First-principles data

formula  space group  system  theory  remark  result
ErNbRu2  Fm-3m  (331) surface plane  DFT (r2SCAN)  -  E_vac − EF 3.6 eV
Sm3Ni6Sb5  P-6  -  r2SCAN+rVV10  4f levels left out  calculated energy gap 0.0 eV
HgIn4P5  I-4  -  r2SCAN+rVV10  -  modulus of elasticity in shear 23 GPa; E-modulus 62 GPa
CaTc2Ge2  I4/mmm  -  DFT (r2SCAN)  -  ρ 6.88 g cm⁻³; energy above the lowest-energy combination of other phases 55 meV atom⁻¹; E_coh 4.82 eV per atom; total DOS at the Fermi energy 0.53 per eV per atom